First-principles data

The (100) surface plane of B1 magnesium monosulfide was studied in r2SCAN+rVV10, where its E_surf equals 0.63 J m⁻².
Within HSE06, As16Cd6CuMo (I222) is found to have a calculated energy band gap of 0.91 eV.
K4Na4Mg7CdH24 (C2/m) was studied in r2SCAN, where its calculated energy band gap equals 2.63 eV.
Within r2SCAN, HfMnSi (Pnma) is found to have a largest atomic magnetic moment of 3.05 Bohr magnetons, a magnetisation μ0M of 0.00 T, a magnitude of the spin polarisation of the Fermi-level density of states of 0.00 % and an energy by which FM order is favored over the best competing order of -64 meV per magnetic atom.
Within r2SCAN+rVV10, BiSi3Te6 (C2/m) is found to have a calculated density of 5.28 g cm⁻³, an energy above the convex hull of competing phases of 25 meV/atom and an E_coh of 3.34 eV/atom.
Within r2SCAN, the (11-20) surface plane of hexagonal niobium disilicide is found to have an E_surf of 2.18 J m⁻².
Within r2SCAN, the (111) surface plane of CaCeHfN5P (Fmmm) is found to have an E_surf of 1.46 J m⁻².
HgIn8PbSe20Zn5 (I-4) was studied in r2SCAN+rVV10, where its incompressibility equals 38 GPa.
Within PET-MAD, by classical dynamics, Na5TaWS8 (P-4) (element: Na, temperature: 600, vacancies: 2) is found to have a log10 of the Na tracer diffusion coefficient (or its upper bound) at 600 K with 2% Na vacancies, from MD with a universal interatomic potential of -4.82 cm²/s, a base-10 logarithm of the sodium ion conductivity (or its upper limit) at 600 K with 2% vacancies on the sodium sublattice from molecular dynamics using a universal machine-learning potential of 0.16 S/cm and an activation energy of sodium self-diffusion with 2% vacancies on the sodium sublattice from molecular dynamics with a universal machine-learning interatomic potential of 0.14 eV.
The (010) surface of SrHf2O5 (Amm2) was studied in r2SCAN, where its ionisation energy equals 5.06 eV.
Ge5S6Tl2 (P2_1) was studied in vdW-DF3-opt2, where its total magnetic moment per atom equals 0.00 Bohr magnetons per atom.
BGeO5Pr (P3_1) was studied in HSE06 (remark: 4f levels left out), where its calculated Eg (direct) equals 6.04 eV.
AuBi16O56Zr15 (P1) was studied in r2SCAN, where its calculated density equals 7.38 g cm⁻³, its energy above the convex hull of competing phases equals 46 meV/atom and its E_coh equals 5.69 eV/atom.
Within r2SCAN+rVV10, chalcopyrite copper thiogallate is found to have an enthalpy of formation of -0.71 eV/atom.
Within r2SCAN+rVV10, the (100) surface plane of Br11VZr6 (P-1) is found to have an E_surf of 0.16 J m⁻².
The (110) surface plane of beta-zinc pyrovanadate was studied in r2SCAN, where its ionisation energy equals 7.68 eV.